{"formula": "Nb3Pb2", "sg": "P4/mbm, no. 127", "xc": "DFT-PBEsol", "density of electronic states g(E) within roughly 0.2 eV on either side of the Fermi level [states/eV per atom]": 0.765}